First-principles data

CCCHCHO_ads on iridium (100) by optB88-vdW//rev-vdW-DF2 (remark: the same calculation in rev-vdW-DF2 missed its lab check) → reaction energy to form it from the gases CH4, H2O and H2 4.27 eV
self-trapped holes (a peroxide at charge +2) in amorphous In-Ga oxide (In:Ga = 1:5), on atoms within a few Å of an O site at the top of the valence band, originally bonded to Ga at 1.77 Å, Ga at 1.78 Å, Fermi level at the conduction band minimum, against the perfect film by DD-PBE0 (remark: a learned potential made the glass; not checked against measurements, and a related check on crystals missed; one site in one model) → formation energy in charge state +2 5.07 eV